Calculated properties

Within r²SCAN+D3(BJ)-ATM, Fr2AgBiBr3Cl3 [Fmm2] (remark: doubtful: the cell and its end members may not have kept one structure) is found to have an energy of mixing from Fr2AgBiCl6 and Fr2AgBiBr6 in the Fm-3m structure of 4.769 meV/atom.
Fr2AgBiBr2Cl4 [I4/mmm] was studied in GAM (remark: doubtful: it includes the strain energy of another functional's geometry), where its energy of mixing from Fr2AgBiCl6 and Fr2AgBiBr6 in the Fm-3m structure equals 4.882 meV/atom.